First-principles data

Calculations on WTiCN (P2/m) with GGA-PBEsol yield an energy of formation of -0.8 eV per atom.
With GGA-PBE, we obtain for AgO$_2$ (Cmcm) (remark: doubtful: it includes the strain energy of another functional's geometry) an energy of formation of 0.4 eV per atom.